First-principles data

[r²SCAN+rVV10] Ag₁₂PdAu₃Te₆Cl₂ [R32, #155]: net moment = 0.00 μB/atom
[r²SCAN+rVV10] CuMgNiCoSe₄ [P2₁/m, #11]: net moment = 0.00 μB/atom
[r²SCAN+rVV10] BaGa₂GeTe₅ [P1̄, #2]: net moment = 0.00 μB/atom
[r2SCAN] CoRu7 [P-6m2]: net moment = 0.00 μB/atom